First-principles data

Within the study of a defect (r2SCAN, against HSE06's band edges), interstitial H in ZnIn2Te4 in I-4 is found to have a defect formation energy (DFE) with E$_F$ at the center of the band gap, under defect-favoring growth conditions of 1.63 eV.

Within r²SCAN, La$_2$Ir in P4$_2$/mnm, #136 is found to have a crystallographic density D$_x$ of 7.70 g cm⁻³, a decomposition energy (negative if stable) of 6 meV atom⁻¹, a cohesive energy E$_c$ of 5.67 eV/atom and a total density of states (TDOS) at E$_F$ of 0.76 per eV per atom.

The (10$\bar{1}$4) face of HfWC$_2$ in P6$_3$/mmc, #194 was studied in r²SCAN, where its E$_{vac}$ − E$_F$ equals 3.94 eV.

Within HSE06, C$_4$H$_4$O$_4$N$_4$ in Pna2$_1$, #33 is found to have a calculated VBM–CBM gap of 3.38 eV.

Bi$_2$Cr$_4$O$_{15}$ in C2, #5 was studied in HSE06, where its calculated VBM–CBM gap equals 2.97 eV.

Within r²SCAN, the (112) surface of Ta2Ir2GaAs in I-42d (remark: may be polar) is found to have a surface energy γ of 2.11 J/m2.

Cu$_2$Mg$_2$(SO$_4$)$_3$ in Pbcn, #60 was studied in HSE06, where its calculated smallest direct gap equals 4.30 eV.

Within r²SCAN, YbWO$_4$ in Pbcn, #60 is found to have a heat of formation of -2.86 eV/atom.

Within r2SCAN+rVV10, Cs$_3$Cu$_2$Br$_5$ in Pnma, #62 is found to have a crystallographic density D$_x$ of 4.44 g cm⁻³, a decomposition energy (negative if stable) of -5 meV atom⁻¹ and a cohesive energy E$_c$ of 3.19 eV/atom.

The (101) face of tetragonal Pt$_3$Al in P4/mbm, #127 was studied in RPBE, where its E$_{ad}$ of O using RPBE equals 0.72 eV, its E$_{ads}$ of CO (RPBE) equals -1.64 eV and its RPBE adsorption energy of O relative to that of CO equals 2.36 eV.

MgMn$_4$N$_5$ in R$\bar{3}$m, #166 was studied in r²SCAN, where its calculated VBM–CBM gap equals 0.00 eV.

Within r²SCAN, CaLa8Ru27Si17C in Amm2 is found to have a net magnetic moment μ of 0.00 Bohr magnetons per atom.

Nb$_3$SeS$_3$ in P2$_1$/m, #11 was studied in r2SCAN+rVV10, where its average volume per atom equals 19.7 Å^3/atom.

Within r²SCAN, RuOs$_3$ in P6$_3$/mmc, #194 is found to have a net magnetic moment μ of 0.00 Bohr magnetons per atom.

Within HSEsol, Cs$_2$PbO$_3$ in Cmcm, #63 is found to have a net magnetic moment μ of 0.00 Bohr magnetons per atom.

CuMgSi$_3$N$_5$ in Cc, #9 was studied in r2SCAN+rVV10, where its average volume per atom equals 10.2 Å^3/atom.

SrZnSi in P6$_3$/mmc, #194 was studied in LDA, where its net magnetic moment μ equals 0.00 Bohr magnetons per atom.

Within HSE06, as a correction to r2SCAN+rVV10, the (0001) face of CrB$_6$O$_{12}$ in R$\bar{3}$, #148 is found to have an ionization energy I from DFT-HSE06 of 8.93 eV and a HSE06 electron affinity of the most stable surface of 6.47 eV.

Hg$_2$TlI in I4/mmm, #139 was studied in r2SCAN+rVV10, where its average volume per atom equals 33.5 Å^3/atom.

CrTa$_{16}$Mo$_7$O$_{48}$ in P1, #1 was studied in r2SCAN+U, where its average volume per atom equals 11.9 Å^3/atom.

Within r²SCAN, Hg$_4$Sc$_3$Hf$_6$N$_8$ in P$\bar{3}$m1, #164 is found to have a crystallographic density D$_x$ of 11.68 g cm⁻³, a decomposition energy (negative if stable) of 21 meV atom⁻¹, a cohesive energy E$_c$ of 5.91 eV/atom and a total density of states (TDOS) at E$_F$ of 0.27 per eV per atom.

The H$_{\mathrm{i}}$ defect in ordered Hf$_{0.5}$Ti$_{0.5}$O$_2$ in C2/c, #15 was studied in r2SCAN, against HSE06's band edges, where its defect donor level below the conduction band edge equals 0.82 eV, its deepest defect energy level (above the VBM or below the CBM, whichever is closer) equals 0.82 eV and its E$_f$(H_i⁺) at the VBM referenced to H$_2$(g) equals -1.97 eV.

Within r²SCAN, ReOs$_3$Ir$_3$ in P6$_3$/m, #176 (element: H) is found to have an average binding energy of interstitial H of -0.59 eV and a volume expansion upon H insertion of 29.8 %.

Within r2SCANh, CaSn2Te3 in Immm is found to have a heat of formation of -0.80 eV/atom.

Cu$_5$Sn$_4$ in Imm2, #44 was studied in r²SCAN, where its crystallographic density D$_x$ equals 8.31 g cm⁻³, its decomposition energy (negative if stable) equals 38 meV atom⁻¹, its cohesive energy E$_c$ equals 3.58 eV/atom and its total density of states (TDOS) at E$_F$ equals 0.34 per eV per atom.

Within r²SCAN, Y$_2$Fe$_3$Co in R$\bar{3}$m, #166 is found to have a largest atomic magnetic moment of 2.68 μ_B, a μ_0M_s of 0.81 T, a magnitude of the spin polarization at the Fermi level of 16 % and an energy of the lowest non-ferromagnetic order relative to the ferromagnetic state of 149 meV per magnetic atom.

Na$_2$TlInS$_4$ in P2/m, #10 was studied in HSE06, where its calculated smallest direct gap equals 1.64 eV and its calculated band gap including spin-orbit coupling equals 1.53 eV.

The (110) surface of Ru2MnSn in Fm-3m was studied in RPBE (remark: on (110), nearest to Mn), where its activation barrier E$_a$ for dissociating gaseous N$_2$ on the surface, calculated with the RPBE functional equals 1.15 eV, its RPBE transition-state energy for N$_2$ dissociation equals 1.15 eV and its DFT-RPBE energy of side-by-side N$_2$ dissociation products equals 0.41 eV.

Within r2SCAN+U+rVV10, Fe(NO$_3$)F in Pna2$_1$, #33 is found to have a heat of formation of -1.04 eV/atom.

Fe$_4$Pd$_5$B in P1, #1 was studied in r²SCAN, where its crystallographic density D$_x$ equals 9.59 g cm⁻³, its decomposition energy (negative if stable) equals 145 meV atom⁻¹, its cohesive energy E$_c$ equals 4.57 eV/atom and its total density of states (TDOS) at E$_F$ equals 0.58 per eV per atom.

Within r²SCAN, LiMgSn2Ta3WO16 in P1 is found to have an average volume per atom of 11.5 Å^3/atom.

Within r²SCAN, the (01$\bar{1}$2) face of CoAu$_7$Bi$_6$Sb$_{10}$ in R$\bar{3}$, #148 (without spin polarization) is found to have a surface energy γ of 0.42 J/m2.